DFT results

Formula & Symmetry & Case & Theory & Average nearest-neighbor distance ⟨d$_{NN}$⟩ [angstrom] & Minimum first-shell coordination distance d$_{min}$ of H [angstrom] & Longest center-to-vertex distance in the H coordination polyhedron [angstrom] \\
\hline
LaH2Br & R-3m & +2.25% shear strain between [11-20] and [0001] & HSE06+D3 & 2.523 & 2.334 & 2.694 \\